DFT results

According to r2SCAN+U, CaFeVSb2(PO4)6 (space group R3, #146) (remark: the magnetic order is undecided) has a maximum local magnetic moment of 4.05 Bohr magnetons, a magnetization of 0.08 T and a magnetic energy difference ΔE = E_other − E_FM (lowest-energy other order) of -1.2 meV per magnetic atom. According to DFT (r2SCAN), Si2C (space group I-42d, #122) has a volumetric mass density of 2.68 g/cm3, an E_hull (compound itself excluded from the hull) of 272 meV atom⁻¹ and a cohesive energy per atom of 5.58 eV/atom. According to DFT (r2SCAN), a neutral O monovacancy in Tl12Ru12O41 (thallium ruthenium oxide) (space group Imm2, #44) (O-rich conditions) has an energy of formation of 0.53 eV. At the HSE06+D3 level, BiSeO4 (space group P-1) shows a net spin moment of 0.00 Bohr magnetons per atom. At the r2SCAN+rVV10 level, Sn4Se3S5 (space group R3m, #160) shows a cell volume per atom of 24.5 Å^3/atom. At the r2SCAN+rVV10 level, K2In(HF2)Se2 (space group C2221, #20) shows a volumetric mass density of 3.90 g/cm3 and a cohesive energy per atom of 3.52 eV/atom. At the hybrid DFT (HSE06) level, schiavinatoite (NbBO4) shows a computed bandgap energy of 4.29 eV. According to r2SCAN+rVV10, Pd3Au6Sn (space group Cmmm) has a net spin moment of 0.00 Bohr magnetons per atom.